DFT results

When GaIn$_3$As$_4$ under −2% strain is calculated with VASP (HSE06, coarse mesh), the bimolecular recombination coefficient B is 0.881 10⁻¹⁰ cm³/s, the log10 of the direct electron-electron-hole Auger recombination coefficient is -28.54 cm⁶/s and the height of the lowest X or L conduction-band minimum is 0.533 eV.

When GaAs:Mg (N_Mg = 10^18.5 cm⁻³, T$_{growth}$ = 600 °C, anion share = 0.5) is calculated with our DFT code (r²SCAN), the common logarithm of the number of holes per cubic centimeter is 18.50, the log₁₀ solid solubility (cm⁻³) is 18.87 and the supersaturation of the dopant is -0.128 eV.

When the Ba$_2$ZnTeO$_6$(110) surface in Fm$\bar{3}$m is calculated with DD-RSH-CAM, with the vacuum from r²SCAN+rVV10, the IP (DD-RSH-CAM) is 8.23 eV and the DD-RSH-CAM electron affinity is 4.16 eV.

When SnSe (dopant: Ag, doping density: 10^17/cm³, growth: 300 °C at anion share 1) is calculated with VASP (PBEsol) (remark: an upper limit), the log10 of the compensating charge density in cm⁻³ is 12.

When as-grown Ge:Ga (Ga concentration 10^20.06 cm⁻³, growth at 900 °C) is calculated with HSE (25% exact exchange in Si, 33% in Ge) defect energies in mass action (remark: in holes, at the solubility limit), the doping limit in cm⁻³ (log10) is 20.72.

We ran our DFT code (PBEsol) on GaN: GaN with 1 F, 1 N and 1 Si added, and 1 Ga removed, structure 168b97 and found that its energy change from the start is -0.63 eV.

When SiO2: α-quartz with 1 O and 1 P added, and 1 Si removed, in charge state +1, structure 44bf87 is calculated with r²SCAN, the energy change from the start is -2.76 eV.

We ran our DFT code (r²SCAN) on Si, doped with 10^19.75 cm⁻³ Ga and 10^16 cm⁻³ P, grown at 1200 °C with 10^−4 bar of hydrogen, annealed at 600 °C (remark: in holes, at the solubility limit) and found that its doping limit in cm⁻³ (log10) is 20.51.

When monazite PrPO$_4$ is calculated with r²SCAN, the density ρ is 5.21 g cm⁻³ and the energy relative to competing phases is -238 meV per atom.

When La$_2$InBr in R$\bar{3}$m is calculated with r²SCAN+rVV10, the V/N is 32.3 Å³/atom.

When Co2Ni4Ge3 in P63/mcm is calculated with r²SCAN, the V/N is 11.6 Å³/atom.

When the TiCuGe$_2$(112) surface in P4/nmm is calculated with RPBE (remark: on (112), nearest to Cu and Ti), the RPBE energy barrier for dissociative chemisorption of NH$_3$(g) is 0.28 eV, the RPBE activation energy for NH$_3$* dissociation is 1.07 eV, the RPBE energy of the NH$_3$ dissociation transition state relative to the gas-phase molecule and clean surface is 0.28 eV and the E$_{ads}$(dissociated NH$_3$, adjacent fragments, RPBE) is -0.56 eV.

When IrCu4Zn in Cmmm is calculated with PBE, the net magnetization is 0.00 μ_B/atom.

We ran VASP (PBEsol with hybrid band edges) on MoS$_2$:Nb (N_Nb = 10^20.51 cm⁻³, T$_{growth}$ = 1100 °C, anion share = 0.9) and found that its common logarithm of the number of holes per cubic centimeter is 20.51, its acceptor depth is 0.177 eV and its supersaturation of the dopant is -0.0329 eV.

We ran r²SCAN on AgNbSe3 in Cmcm and found that its E$_{form}$ is -0.64 eV atom⁻¹.

When ThCu$_2$Sn$_2$ in P4/nmm is calculated with r²SCAN, the V/N is 20.8 Å³/atom.

We ran our DFT code (r²SCAN) on InAs doped to 10^19.38 cm⁻³ with zinc, grown at 900 °C in 10^−1 bar of hydrogen with the anion chemical potential a fraction 1 of the way from the anion-poor to the anion-rich limit, and subsequently annealed at 450 °C and found that its common logarithm of the number of holes per cubic centimeter is 19.38, its log10 of the compensating charge density in cm⁻³ is 17.58, its log₁₀ solid solubility (cm⁻³) is 20.07 and its supersaturation of the dopant is -0.306 eV.

When Ir(111) (T = 300 °C, p = 100 Pa) is calculated with our DFT code (PBE) (remark: counted from water less hydrogen), the O adsorbate energy is 0.98 eV.

When the HO–Si(O)(O)–S–Si–OH surface dimer at +0.5% strain is calculated with VASP (PBE, initial state), the O 1s CLS is 0.38 eV, the Si 2p core-level shift of the left atom is 2.03 eV and the Si 2p core-level shift of the right atom is 0.70 eV.

When Bi2ZnO6 in P-31m is calculated with r²SCAN, the net magnetization is 0.00 μ_B/atom.

We ran DD-RSH-CAM on K2MgCl4 in I4/mmm and found that its theoretical band gap is 8.67 eV.

When Na$_2$Ca$_2$Eu in P$\bar{3}$m1 is calculated with r²SCAN+rVV10, the theoretical band gap is 0.00 eV.

When the (110) surface of ZnInIO6 in P42nm (against: SiC) is calculated with band alignment (HSE06, as a correction to r²SCAN+rVV10), the electron barrier height Φ$_e$ from cubic SiC calculated with HSE06 is -2.61 eV, the E$_v$(cubic SiC) − E$_v$ at the HSE06 level is 2.83 eV and the lower of the electron and hole barrier heights from cubic SiC calculated with HSE06 is -2.61 eV.

We ran PBE on K$_3$Bi$_4$Te$_8$ in P$\bar{3}$m1 (compare: mixture) and found that its DFT-PBE atomic volume is 37.47 Å³/atom and its PBE formation energy is -0.498 eV atom⁻¹.